[r2SCAN with half a core hole] low-density a-InGaZnO4 (ρ = 4.75 g/cm³), O atom (of those within 4 Å) whose 1s level changes most at an O vacancy (charge +2) (remark: such values missed their lab check; a learned potential made the glass; some sites aren't minima in HSE06; some sites include a lasting rearrangement of the glass): chemical shift of the O K-edge NEXAFS onset from the same atom's defect-free value, mean across the 3 sites with 3 In and 1 Zn in the first coordination shell = -0.59 eV, chemical shift of the O K-edge NEXAFS onset from the same atom's defect-free value, mean across the 6 sites with 1 In and 2 Ga in the first coordination shell = -0.51 eV, O K-edge NEXAFS onset shift from the defect-free reference at the same atom, averaged over 5 sites with 1 In, 1 Ga and 1 Zn nearest neighbors = 0.15 eV, O K-edge absorption centroid shift relative to the same atom without the defect, averaged over 36 sites = -0.13 eV, first-moment (centroid) shift ΔE of the O K-edge absorption versus the same atom in the defect-free host, lowest of 36 sites = -0.76 eV, shift in the centre of gravity of the O K-edge absorption with respect to the same atom in the absence of the defect, maximum across 36 sites = 0.37 eV
[r2SCAN with half a core hole] amorphous In-Zn oxide (In:Zn = 1:5), O atom (neighbours Zn at 1.89 Å (which has 4 O), Zn at 1.95 Å (4 O), Zn at 1.97 Å (4 O), Zn at 2.07 Å (4 O); 3.86 Å from the defect) at an O vacancy (charge 0; the missing O was bonded to 2 In and 2 Zn; nearest metals In at 1.5 Å, Zn at 2.0 Å, In at 2.5 Å, Zn at 2.5 Å and Zn at 3.3 Å) (remark: such values missed their lab check; a learned potential made the glass; includes a lasting rearrangement of the glass): O K-edge absorption onset shift relative to the same atom without the defect = 0.35 eV, O K-edge absorption centroid shift relative to the same atom without the defect = -0.05 eV
[r2SCAN with half a core hole] amorphous In-Ga-Zn oxide (In:Ga:Zn = 4:1:1), O atom (of those within 4 Å) whose 1s level changes most at an O vacancy (charge +2) (remark: such values missed their lab check; a learned potential made the glass; some sites include a lasting rearrangement of the glass): shift of the O K-edge absorption onset relative to the same atom without the defect, mean over the 5 sites bonded to 3 In = -0.23 eV, shift of the O K-edge absorption onset relative to the same atom without the defect, mean over the 6 sites bonded to 4 In = -0.21 eV, O K-edge NEXAFS onset shift from the defect-free reference at the same atom, averaged over 4 sites with 1 In, 1 Ga and 1 Zn nearest neighbors = -0.32 eV, O K-edge absorption centroid shift relative to the same atom without the defect, averaged over 31 sites = -0.19 eV, first-moment (centroid) shift ΔE of the O K-edge absorption versus the same atom in the defect-free host, lowest of 31 sites = -0.76 eV, shift in the centre of gravity of the O K-edge absorption with respect to the same atom in the absence of the defect, maximum across 31 sites = 0.80 eV
[LAK with a full core hole on r2SCAN geometries] a-In-Ga-O (cation ratio In:Ga = 1:1), O atom (of a hydroxyl; neighbours Ga at 1.95 Å (which has 5 O), In at 2.16 Å (5 O); H at 0.975 Å; 0.98 Å from the defect) at interstitial H (charge +1; as a hydroxyl; nearest metals Ga at 2.4 Å, Ga at 2.4 Å, In at 2.8 Å, In at 2.9 Å and Ga at 3.0 Å) (remark: such values missed their lab check; a learned potential made the glass; includes a lasting rearrangement of the glass): O K-edge absorption onset shift relative to the same atom without the defect = 1.55 eV, O K-edge absorption centroid shift relative to the same atom without the defect = 0.94 eV
[LAK with a full core hole on r2SCAN geometries] a-Ga-Zn-O (cation ratio Ga:Zn = 5:1), O atom (neighbours Ga at 1.86 Å (which has 4 O), Ga at 1.91 Å (4 O), Ga at 2.06 Å (5 O); 1.6 Å from the defect) at an O vacancy (charge +2; the missing O was bonded to 2 Ga and 1 Zn; nearest metals Ga at 2.0 Å, Ga at 2.1 Å, Zn at 2.5 Å, Ga at 3.6 Å and Zn at 3.7 Å) (remark: such values missed their lab check; a learned potential made the glass): O K-edge absorption onset shift relative to the same atom without the defect = 0.38 eV, O K-edge absorption centroid shift relative to the same atom without the defect = -0.30 eV
[LAK with a full core hole on r2SCAN geometries] amorphous In-Ga-Zn oxide (In:Ga:Zn = 3:2:1), O atom (of a hydroxyl; neighbours In at 2.20 Å (which has 6 O), In at 2.21 Å (5 O); H at 1.002 Å; 1.0 Å from the defect) at interstitial H (charge +1; as a hydroxyl; nearest metals In at 2.4 Å, In at 2.6 Å, Ga at 3.0 Å, In at 3.1 Å and In at 3.3 Å) (remark: such values missed their lab check; a learned potential made the glass): O K-edge absorption onset shift relative to the same atom without the defect = 1.44 eV, O K-edge absorption centroid shift relative to the same atom without the defect = 1.38 eV
[r2SCAN with a full core hole] a-Ga-Zn-O (cation ratio Ga:Zn = 1:1), O atom (neighbours Ga at 1.84 Å (which has 4 O), Ga at 1.96 Å (5 O), Zn at 2.02 Å (4 O); 1.92 Å from the defect) at an O vacancy (charge +2; the missing O was bonded to 2 Ga and 1 Zn; nearest metals Ga at 1.9 Å, Ga at 2.0 Å, Zn at 2.2 Å, Zn at 3.1 Å and Ga at 3.2 Å) (remark: such values missed their lab check; a learned potential made the glass): O K-edge absorption onset shift relative to the same atom without the defect = 0.34 eV, O K-edge absorption centroid shift relative to the same atom without the defect = -0.18 eV
[r2SCAN with a full core hole] a-In-Zn-O (cation ratio In:Zn = 2:1), O atom (of a hydroxyl; neighbours Zn at 1.99 Å (which has 4 O), In at 2.15 Å (5 O), Zn at 2.32 Å (5 O); H at 0.987 Å; 0.99 Å from the defect) at interstitial H (charge +1; as a hydroxyl; nearest metals Zn at 2.3 Å, Zn at 2.4 Å, In at 2.7 Å, Zn at 2.9 Å and In at 2.9 Å) (remark: such values missed their lab check; a learned potential made the glass): O K-edge absorption onset shift relative to the same atom without the defect = 2.09 eV, O K-edge absorption centroid shift relative to the same atom without the defect = 0.92 eV